Calculated properties

According to DFT (PBEsol), LiTlGeF6 (F-43m) (remark: doubtful) has a hole mass (harmonic mean over directions) of 1.344 m_e.
At the DFT (PBEsol) level, ZrFe6P4 (P-6m2) shows a volume of 11.1 Å³/atom.
At the HSE06+D3(BJ) level, C8H12O4 (P-1) (remark: doubtful) shows a mean electron effective mass of 4.31 m_e.
At the SevenNet-l3i5 (machine-learned potential) level, La2AlTe (R-3m) (remark: doubtful: it relaxed to a cell whose proportions differ from the given one's by over 8%; without LO-TO splitting) shows a highest zone-center phonon frequency of 182 cm-1.
At the hybrid DFT (HSE06) level, SiC2N4 (Pn-3m) ((001)-plane biaxial strain: +1%) (remark: doubtful) shows a hole mass (harmonic mean over directions) of 0.842 m_e.
At the TM level, Sc3Ru2Ga (P4/mmm) ((001)-plane biaxial strain: -2%) shows a density of states within about 0.2 eV of the Fermi level of 0.476 states/eV per atom, an energy relative to the unstrained cell of 10.09 meV/atom and a mean in-plane stress, positive in tension of -4.595 GPa.
At the HISS level, crystalline borazine (BNH2) (pressurized to 1 GPa) shows a theoretical smallest direct gap of 7.230 eV and a hole mass (harmonic mean over directions) of 5.209 m_e.
At the DFT (PBEsol) level, K2NiF4-type La2NiO4 (uniaxially strained by +3% along [001]) (remark: not the ground state; doubtful: two programs disagree under PBEsol) shows an energy relative to the unstrained cell of 4.960 meV/atom.